Computed values

formula  case  method  remark  result
isolated system of one neutral hydrogen atom and one neutral xenon atom  screened-to-unscreened ratio of the internuclear potential, for the lowest state found  scalar-relativistic r2SCAN  not checked against measurements  Coulomb screening factor for atoms 0.05 Å apart 0.645; Coulomb screening factor for atoms 0.07 Å apart 0.564; Coulomb screening factor for atoms 0.1 Å apart 0.468; Coulomb screening factor for atoms 0.125 Å apart 0.405; Coulomb screening factor for atoms 0.15 Å apart 0.356; Coulomb screening factor for atoms 0.2 Å apart 0.286
isolated system of one neutral chromium atom and one neutral bromine atom  screened-to-unscreened ratio of the internuclear potential, for the lowest state found  scalar-relativistic r2SCAN  not checked against measurements  Coulomb screening factor for atoms 2 Å apart -0.000412
isolated system of one neutral zinc atom and one neutral iodine atom  screened-to-unscreened ratio of the internuclear potential, for the lowest state found  scalar-relativistic r2SCAN  not checked against measurements  Coulomb screening factor for atoms 0.7 Å apart 0.0230; Coulomb screening factor for atoms 0.8 Å apart 0.0160; Coulomb screening factor for atoms 0.9 Å apart 0.0109; Coulomb screening factor for atoms 1 Å apart 0.00743; Coulomb screening factor for atoms 1.1 Å apart 0.00513; Coulomb screening factor for atoms 1.2 Å apart 0.00358
an isolated pair of neutral Na and Fe atoms  lowest electronic state found, the interaction energy over the bare nuclei's repulsion  scalar-relativistic r2SCAN  not checked against measurements  Coulomb screening factor for atoms 1.6 Å apart 0.00147; Coulomb screening factor for atoms 1.8 Å apart 0.000633; Coulomb screening factor for atoms 2 Å apart 0.000128; Coulomb screening factor for atoms 2.2 Å apart -0.000186; Coulomb screening factor for atoms 2.4 Å apart -0.000366
an isolated pair of neutral Cr and Zr atoms  lowest electronic state found, the interaction energy over the bare nuclei's repulsion  scalar-relativistic r2SCAN  not checked against measurements  Coulomb screening factor for atoms 0.25 Å apart 0.179; Coulomb screening factor for atoms 0.3 Å apart 0.143; Coulomb screening factor for atoms 0.35 Å apart 0.111; Coulomb screening factor for atoms 0.4 Å apart 0.0878; Coulomb screening factor for atoms 0.45 Å apart 0.0709; Coulomb screening factor for atoms 0.5 Å apart 0.0578
an isolated pair of neutral Cr and Kr atoms  lowest electronic state found, the interaction energy over the bare nuclei's repulsion  scalar-relativistic r2SCAN  not checked against measurements  Coulomb screening factor for atoms 0.25 Å apart 0.182; Coulomb screening factor for atoms 0.3 Å apart 0.144; Coulomb screening factor for atoms 0.35 Å apart 0.115; Coulomb screening factor for atoms 0.4 Å apart 0.0897; Coulomb screening factor for atoms 0.45 Å apart 0.0711; Coulomb screening factor for atoms 0.5 Å apart 0.0576
isolated system of one neutral tantalum atom and one neutral tungsten atom  screened-to-unscreened ratio of the internuclear potential, for the lowest state found  scalar-relativistic r2SCAN  not checked against measurements; lacks spin-orbit coupling, which matters here  Coulomb screening factor for atoms 1.1 Å apart 0.00216; Coulomb screening factor for atoms 1.2 Å apart 0.00139; Coulomb screening factor for atoms 1.3 Å apart 0.000875; Coulomb screening factor for atoms 1.4 Å apart 0.000523; Coulomb screening factor for atoms 1.5 Å apart 0.000287; Coulomb screening factor for atoms 1.6 Å apart 0.000135
isolated system of one neutral beryllium atom and one neutral potassium atom  screened-to-unscreened ratio of the internuclear potential, for the lowest state found  scalar-relativistic r2SCAN  not checked against measurements  Coulomb screening factor for atoms 0.3 Å apart 0.229; Coulomb screening factor for atoms 0.35 Å apart 0.187; Coulomb screening factor for atoms 0.4 Å apart 0.154; Coulomb screening factor for atoms 0.45 Å apart 0.128; Coulomb screening factor for atoms 0.5 Å apart 0.109; Coulomb screening factor for atoms 0.6 Å apart 0.0830
isolated system of one neutral carbon atom and one neutral bromine atom  screened-to-unscreened ratio of the internuclear potential, for the lowest state found  scalar-relativistic r2SCAN  not checked against measurements  Coulomb screening factor for atoms 0.9 Å apart 0.0188; Coulomb screening factor for atoms 1 Å apart 0.0122; Coulomb screening factor for atoms 1.1 Å apart 0.00744; Coulomb screening factor for atoms 1.2 Å apart 0.00404; Coulomb screening factor for atoms 1.3 Å apart 0.00170; Coulomb screening factor for atoms 1.4 Å apart 0.000118
isolated system of one neutral krypton atom and one neutral antimony atom  screened-to-unscreened ratio of the internuclear potential, for the lowest state found  scalar-relativistic r2SCAN  not checked against measurements  Coulomb screening factor for atoms 2.2 Å apart 0.000293; Coulomb screening factor for atoms 2.4 Å apart 0.000204; Coulomb screening factor for atoms 2.6 Å apart 0.000153; Coulomb screening factor for atoms 2.8 Å apart 9.23e-05; Coulomb screening factor for atoms 3 Å apart 5.44e-05; Coulomb screening factor for atoms 3.25 Å apart 2.67e-05
isolated system of one neutral rhodium atom and one neutral antimony atom  screened-to-unscreened ratio of the internuclear potential, for the lowest state found  scalar-relativistic r2SCAN  not checked against measurements  Coulomb screening factor for atoms 1.4 Å apart 0.00185; Coulomb screening factor for atoms 1.5 Å apart 0.00122; Coulomb screening factor for atoms 1.6 Å apart 0.000759; Coulomb screening factor for atoms 1.8 Å apart 0.000214; Coulomb screening factor for atoms 2 Å apart -3.55e-05; Coulomb screening factor for atoms 2.2 Å apart -0.000129
an isolated pair of neutral Cr and Fe atoms  lowest electronic state found, the interaction energy over the bare nuclei's repulsion  scalar-relativistic r2SCAN  not checked against measurements  Coulomb screening factor for atoms 0.2 Å apart 0.255; Coulomb screening factor for atoms 0.25 Å apart 0.193; Coulomb screening factor for atoms 0.3 Å apart 0.148; Coulomb screening factor for atoms 0.35 Å apart 0.117; Coulomb screening factor for atoms 0.4 Å apart 0.0943; Coulomb screening factor for atoms 0.45 Å apart 0.0769